Computed values

We ran r2SCAN+U on V₂UNa₂O₆ (space group C2/m, no. 12) and found that its energy above hull (E_hull) is 105 meV per atom and its crystallographic density D_x is 5.61 g/cc.